We ran r²SCAN+rVV10 on the reaction MoOF4 → MoF4* + O* on bare Ru(0001) (1.01 nm² cell) (remark: not checked against measurements; a structure isn't fully relaxed; its electronic state is in doubt) and found that its reaction energy to the adsorbed products, relative to the separated reactants is -2.25 eV.

When the reaction [C5H14NSi]* + TaCl5 → Cl* + [C5H14NSi]TaCl4* at a full inhibitor layer of (dimethylamino)trimethylsilane (bound by SiMe3(NMe2) → SiC5H14N* + ½ H2; 2.0 per nm²) on clean Mo(110) (surface cell area 1.54 nm²) is calculated with optB88-vdW//r²SCAN+rVV10 (remark: not checked against measurements), the reaction energy to the adsorbed products, relative to the separated reactants is -2.61 eV.

When the reaction Ru(tmm)(CO)3 → Ru(tmm)(CO)2* + CO (Ru(tmm)(CO)3 = tricarbonyl(trimethylenemethane)ruthenium) at a full inhibitor layer of acetic acid (bound by AcOH + OH* → C2H3O2* + H2O; 3.9 per nm²), less one molecule per cell, on a-Ta2O5 with an OH site density of 4.7 sites/nm² (surface cell area 1.27 nm²) is calculated with ωB97M-V//r²SCAN+rVV10 (remark: not checked against measurements; one patch of a glass that a learned potential made; other bonds change too; the slab has a lower form), the reaction energy to the adsorbed products, relative to the separated reactants is 0.05 eV and the overall reaction energy, separated reactants to separated products is 0.19 eV.

When the etch step (*N)2SiF2 + HF(g) + MeOH(g) → (*N)SiF3 + *NH + CH3OH(g) (HF breaking the Si-N back bond, with MeOH as the proton's relay; once the site has reacted with 1 HF; the site also has a dative bond to *NH2) on β-Si3N4(0001) with 6.0 NH2 and 6.0 NH per nm² (1.50 nm² cell) is calculated with HSE06-D3(BJ)//r²SCAN+rVV10 (remark: not checked against measurements), the overall reaction energy (isolated reactants to isolated products) is -0.52 eV and the reaction energy from separated reactants to adsorbed products is -0.99 eV.

When the etch step *WOCl2 + *Cl → WOCl3(g) (the W is an adatom, and takes Cl from the terrace) on (110) surface of tungsten carrying 3.5 Cl per nm² on the terrace (1.13 nm² supercell) is calculated with r²SCAN+rVV10 (remark: not checked against measurements; the open-shell product is less sure), the energy change of reaction through to fully separated products is 5.84 eV.

When the reaction O-H* + SiMe2(tBu)(NMe2) → O-SiMe2(tBu)* + HNMe2 (SiMe2(tBu)(NMe2) = (tert-butyl)(dimethylamino)dimethylsilane) on a-SiO2 with an OH site density of 4.1 sites/nm² (surface cell area 1.45 nm²) is calculated with ωB97M-V//r²SCAN+rVV10 (remark: not checked against measurements; one patch of a glass that a learned potential made; the slab has a lower form), the reaction energy to the adsorbed products, relative to the separated reactants is -1.55 eV, the overall reaction energy, separated reactants to separated products is -1.14 eV and the energy of desorption of the volatile product is 0.41 eV.

When the reaction PH3* → PH2* + H* on Rh(211) is calculated with rev-vdW-DF2 (remark: not checked against measurements), the reaction energy at infinite separation of the adsorbed species is -0.95 eV.

We ran HSE06-D3(BJ)//r²SCAN+rVV10 on the reaction O-H* + Hf(NMe2)4 → O-Hf(NMe2)3* + HNMe2 (Hf(NMe2)4 = tetrakis(dimethylamido)hafnium) at a full inhibitor layer of butanethiol (bound by BuSH + OH* → C4H9S* + H2O; 3.3 per nm²), less one molecule per cell, on a-HfO2 with an OH site density of 6.7 sites/nm² (surface cell area 1.19 nm²) (remark: not checked against measurements; one patch of a glass that a learned potential made; the separated products may be too high) and found that its overall reaction energy, separated reactants to separated products is -1.66 eV.

When the reaction SiBr3I* → SiBr3* + I* on Si-terminated ZrSi2(021) (axes c < a < b) is calculated with r²SCAN+rVV10//rev-vdW-DF2 (remark: not checked against measurements), the reaction energy at infinite separation of the adsorbed species is -2.04 eV.

When the etch step (*Si)3SiCl + Cl2(g) → (*Si)2SiCl2 + *SiCl (Cl2 breaking the Si-Si back bond) on Si(111), with one Cl on each top Si atom (1.15 nm² cell) is calculated with HSE06-D3(BJ)//r²SCAN+rVV10 (remark: not checked against measurements; a ligand bridges two atoms, which the equation doesn't show), the energy change from the separated reactants to the product is 1.02 eV.

When the reaction WF6 → WF5* + F* at a full inhibitor layer of acetic acid (bound by AcOH + OH* → C2H3O2* + H2O; 5.4 per nm²), less one molecule per cell, on amorphous Al2O3 with 7.2 OH per nm² (1.11 nm² cell) is calculated with rev-vdW-DF2//r²SCAN+rVV10 (remark: not checked against measurements; a product has no bond to the surface, and might desorb; a surface atom is drawn up, over an unknown barrier; one patch of a glass that a learned potential made; the reference layer relaxed to a lower form; the slab has a lower form), the reaction energy to the adsorbed products, relative to the separated reactants is 0.22 eV.

When the reaction CHNH2* → NH2* + CH* on Al/Ni-terminated NiAl(110) is calculated with optB88-vdW//rev-vdW-DF2 (remark: not checked against measurements), the reaction energy at infinite separation of the adsorbed species is -0.48 eV.

We ran r²SCAN+rVV10//rev-vdW-DF2 on the reaction CCHCHCHC* + O* → CCHCHCC* + OH* on Ir(211) (remark: not checked against measurements) and found that its reaction energy at infinite separation of the adsorbed species is 0.12 eV.

We ran r²SCAN on r²SCAN+rVV10 geometries on the reaction La-O + HF → La-F + H-O of one molecule with one La-O bond in amorphous La2Si2O7 (at one 2.51 Å bond picked as typical, with the attacked La bonded to 7 O, and the leaving O to 1 Si and 2 La at angles of 97° and 136° to the bond) (remark: the same calculation in r2SCAN+rVV10 missed its lab check on reaction energies; a learned potential made the glass; other bonds change too; the search is unsure in glasses with a metal; the molecule falls apart with no barrier) and found that its product-state energy with the free molecule plus empty glass as the zero of energy (negative = more stable) is -0.69 eV.

When the reaction Co(cyclo[CCHCHCHCH])(Cp)* → Co(Cp)* + cyclo[CCHCHCHCH]* on Co(0001) is calculated with optB88-vdW//rev-vdW-DF2 (remark: this method puts whole depositions too far uphill), the reaction energy at infinite separation of the adsorbed species is 0.64 eV.

We ran rev-vdW-DF2 on the reaction Ti(N(CH3)2)(NH3)* → Ti(N(CH3)2)* + NH3* on N/Ti-terminated TiN(100) (remark: this method puts whole depositions too far uphill) and found that its reaction energy at infinite separation of the adsorbed species is 0.40 eV.